Within HSE06 on r2SCAN geometries, an O atom (neighbours Zn at 1.89 Å (which has 4 O), Zn at 1.91 Å (3 O), In at 2.07 Å (5 O); 2.46 Å from the defect) at an O vacancy (charge 0; the missing O was bonded to 1 In, 1 Ga and 1 Zn; nearest metals In at 1.4 Å, Ga at 1.6 Å, Zn at 2.3 Å, Zn at 2.8 Å and Zn at 3.0 Å) in InGaZnO4 (amorphous) (remark: such values missed their lab check; a learned potential made the glass) is found to have a ¹⁷O quadrupole coupling C_Q (eQV_zz/h) of 3.92 MHz and a ηQ of 0.36.